Calculated properties

We ran r2SCAN meta-GGA on Ca4Si2O7F2 (P21/c) and found that its modulus of rigidity (G) is 51.7 GPa, its modulus of elasticity is 131 GPa, its Poisson coefficient is 0.27, its theoretical density is 3.00 g cm⁻³, its bulk modulus (K) is 93.6 GPa and its elastic anisotropy (universal index) is 0.04. Experiment gives it a density of 2.98 g/cm³ (cuspidine, calculated from X-ray cell).

When Hf2TiNiIr2Al3 (Amm2) is calculated with r2SCAN meta-GGA, the modulus of rigidity (G) is 91.2 GPa, the modulus of elasticity is 234 GPa, the Poisson coefficient is 0.28, the theoretical density is 10.8 g cm⁻³, the bulk modulus (K) is 178 GPa and the elastic anisotropy (universal index) is 0.26.